Computed values

crystal & space group & theory & volume [Å³/atom] \\
\hline
CaCdO$_2$ & No. 123 & GGA-PBEsol & 13 \\